Simulation summary

Within RPBE//rev-vdW-DF2, the reaction Ni(dmap)2* → Ni(CH3N(CH3)CHCH(CH3)O)(dmap)* + H* on Ni/Si-terminated NiSi(111) precovered with 2.6 Si per nm² (1.54 nm² cell, dmap: 1-dimethylamino-2-propoxide) is found to have a forward activation barrier from the adsorbed reactant of 2.41 eV and an E$_{TS}$ − E(gas-phase reactant) of 2.11 eV.

Within RPBE//rev-vdW-DF2, the reaction CH2CHCHCH2* → CH2CHCCH2* + H* on Mo(110) is found to have a forward activation barrier from the adsorbed reactant of 0.38 eV and an E$_{TS}$ − E(gas-phase reactant) of -1.11 eV.